α-cristobalite SiO2(101) slab with single (Q3) silanols at a coverage of 4.9 nm⁻², O atom (in C2H6InO3; bonded to C, O and In) of the adsorbed product of the step O-InMe2* + O3 → O-InMe(OOOMe)* (earlier: InMe3 binds at O-H and loses Me as CH4), surface concentration Γ = 0.61 nm⁻² | HSE06 ΔSCF on r2SCAN+rVV10 geometries (remark: its lab check passed, but had no case like this; the product may have lower forms) | core-level O 1s binding energy (from the vacuum level of the adsorbate-free surface, calibrated to one measured line): 539.59 eV | core-level O 1s binding-energy shift (relative to the substrate's own line): 1.64 eV
clean RuAl(110) surface, O atom (bonded to C, and to Ru of the surface; O-C 1.18 Å, O-surface Ru 2.39 Å) of intact adsorbed W(CO)6, surface concentration Γ = 1.00 nm⁻² | PBEsol ΔSCF on r2SCAN+rVV10 geometries (remark: its lab check passed, but had no case like this; at best metastable, as a reacted form is lower) | core-level O 1s binding energy (from the Fermi level, calibrated to one measured line): 532.23 eV
bare α-Al2O3(0001), surface O atom (bonded to 3 Al, and to Ga of the adsorbate; level with the adsorbate-free surface's top heavy atom; one of 3 alike) beside reacted GaMe3 (split into CH3Ga (on O) and 2 × CH3 (on Al)), coverage 0.73 per nm² | r2SCAN ΔSCF on r2SCAN+rVV10 geometries (remark: its lab check passed, but had no case like this; other products may be lower) | core-level O 1s binding energy (from the vacuum level of the adsorbate-free surface, calibrated to one measured line): 535.97 eV | core-level O 1s binding-energy shift (relative to the substrate's own line): 0.63 eV | initial-state part of the O 1s shift (relative to the substrate's own line): 0.72 eV | final-state (screening) part of the O 1s shift (relative to the substrate's own line): -0.09 eV
HfO2 (amorphous, 6.7 surface OH per nm²), surface O atom (bonded to H, and to C of the adsorbate; donating an H bond to O; 0.5 Å above the adsorbate-free surface's top heavy atom) beside reacted CO2 (turned into CHO3 (with OH from the slab, on Hf)), surface concentration Γ = 0.84 nm⁻² | HSE06 ΔSCF on r2SCAN+rVV10 geometries (remark: its lab check passed, but had no case like this; one small patch, and a learned potential made the glass; other products may be lower) | core-level O 1s binding energy (from the vacuum level of the adsorbate-free surface, calibrated to one measured line): 537.33 eV | core-level O 1s binding-energy shift (relative to the substrate's own line): 2.98 eV
uncovered (111) face of rhodium, O atom (in O3Ru; bonded to Ru) of reacted RuO4 (split into O3Ru (on Rh) and O (on Rh)), surface concentration Γ = 1.01 nm⁻² | r2SCAN ΔSCF on r2SCAN+rVV10 geometries (remark: its lab check passed, but had no case like this; other products may be lower) | core-level O 1s binding energy (from the Fermi level, calibrated to one measured line): 529.25 eV
m-HfO2(010) with TiN(001) top and bottom electrodes and 3.7 additional O atoms per nm², added O atom (bonded to 2 Hf at 2.03 to 2.17 Å and 2 Ti at 2.07 to 2.51 Å; 2.0 Å into the monoclinic HfO2(010) from the electrode's outer plane) at interstitial O (2.0 Å into the monoclinic HfO2(010) from the electrode's outer plane) in a stack | PBEsol ΔSCF on r2SCAN geometries (remark: atoms' shifts narrowly missed their lab check; one small model of the interface; includes a wider rearrangement of the stack; the oxide's binding energies are probably too high) | core-level O 1s binding energy (from the Fermi level, calibrated to one measured line): 530.28 eV
hydroxylated rutile SnO2(110), with 4.7 terminal OH and 4.7 bridging OH per nm², O atom (in ClMoO2; bonded to Mo; accepting an H bond from O; one of 2 alike) of the adsorbed product of the step O-H* + MoO2Cl2 → O-MoO2Cl* + HCl, surface concentration Γ = 0.78 nm⁻² | r2SCAN ΔSCF on r2SCAN+rVV10 geometries (remark: its lab check passed, but had no case like this; the product may have lower forms) | core-level O 1s binding energy (from the vacuum level of the adsorbate-free surface, calibrated to one measured line): 535.97 eV | core-level O 1s binding-energy shift (relative to the substrate's own line): -0.03 eV | initial-state part of the O 1s shift (relative to the substrate's own line): -0.13 eV | final-state (screening) part of the O 1s shift (relative to the substrate's own line): 0.10 eV
non-crystalline Si3N4 functionalized with NH2 at 4.3 groups/nm² and NH at 4.3 groups/nm², O atom (bonded to N and Si of the surface) of adsorbed atomic O, surface concentration Γ = 0.86 nm⁻² | r2SCAN ΔSCF on r2SCAN+rVV10 geometries (remark: its lab check passed, but had no case like this; one small patch, and a learned potential made the glass; the surface is metastable, as it has a lower form; a bond of the surface opens; less sure, as electrons probably drifted into a level that the hole pulls down) | core-level O 1s binding energy (from the vacuum level of the adsorbate-free surface, calibrated to one measured line): 535.86 eV